Task: estimate the rVV10 result for C4H3Cl2NS [P21/c] (remark: without LO-TO splitting).
Answer: top zone-centre optical mode 3147 1/cm